First-principles data

Compound	Symmetry	System	Functional	Remark	Result
R-manganese dioxide	-	ε_biax = +1.5% in the (001) plane	PBE+U	-	magnetic moment per atom 0.00 μ_B/atom
scandium aluminate perovskite	Pnma	uniaxially strained by +3% along [001]	MACE-MPA-0 (machine-learned potential)	-	total energy per atom referenced to zero strain 7.790 meV per atom; uniaxial normal stress (compression negative) 8.813 GPa
As₂In₄PSb	Aem2	-	vdW-DF-cx	doubtful: it includes the strain energy of another functional's geometry	E_form -0.14 eV atom⁻¹
Ca2Mg4AsBi3	Cm	-	PET-MAD-S 1.6+D3(BJ) (machine-learned potential)	-	E_form -0.80 eV atom⁻¹